Computed values

At the CHGNet 0.3.0 (machine-learned potential) level, the (110) face of cubic indium nitride (slab thickness = 3.6 Å) shows an E_surf of 0.68 J/m2.
At the PBE+D3 level, the (010) face of silver sulfide (Cmcm) (slab thickness = 13.9 Å) (remark: doubtful: it includes the strain energy of another functional's geometry) shows an E_surf of 0.56 J/m2.
According to SevenNet-l3i5 (machine-learned potential), the (110) face of MoSi2-type Hf2Cu (slab thickness = 6.6 Å) has an E_surf of 1.38 J/m2.
At the DFT (r2SCAN) level, the (110) face of PaSO (F-43m) (slab thickness = 4.2 Å) shows an E_surf of -0.13 J/m2.
At the DFT (PBEsol) level, the (100) face of InGaAlSb3 (Imm2) (slab thickness = 6.7 Å) shows an E_surf of 0.55 J/m2.
At the PET-OMat-S (machine-learned potential) level, the (001) surface of rutile TiO2 (P42/mnm) (5.9 Å film) shows an E_surf of 0.88 J/m2. In experiments on TiO2 (rutile, P42/mnm), the mean surface energy is 2.2 J/m² (anhydrous surface).
At the DFT-LDA level, the (010) face of InGaAlN3 (Cm) (slab thickness = 4.9 Å) (remark: doubtful: it includes the strain energy of another functional's geometry) shows an E_surf of 2.12 J/m2.
At the DFT (PBE) level, the (100) face of Ni2GaBi (Pmn21) (slab thickness = 8.1 Å) shows an E_surf of 0.94 J/m2.
At the DFT (PBEsol) level, the (100) face of gamma-triphosphorus pentanitride (Imm2) (slab thickness = 5.2 Å) shows an E_surf of 1.89 J/m2.
At the PET-OMat-S (machine-learned potential) level, the (110) face of AgCuIn4 (Cmme) (slab thickness = 4.7 Å) shows an E_surf of 0.48 J/m2.
At the MEAM (force field) level, the (0001) surface of Fe4CoNi2 (R-3m) (11.5 Å film) shows an E_surf of 2.38 J/m2.
According to SevenNet-l3i5 (machine-learned potential), the (001) face of WCu (Cmme) (slab thickness = 8.0 Å) has an E_surf of 5.03 J/m2.
According to DFT (r2SCAN), the (100) face of boron thiophosphate (I-4) (slab thickness = 13.2 Å) has an E_surf of 0.65 J/m2.
According to MACE-MPA-0+D3(BJ) (machine-learned potential), the (11-20) face of CdZnO2 (R3m) (slab thickness = 6.9 Å) has an E_surf of 0.91 J/m2.
According to DFT (PBEsol), the (10-10) face of NiCdSn2 (P-3m1) (slab thickness = 14.6 Å) has an E_surf of 0.86 J/m2.
According to DFT (PBEsol), the (010) face of indium monotelluride (C2/m) (slab thickness = 8.9 Å) has an E_surf of 0.28 J/m2.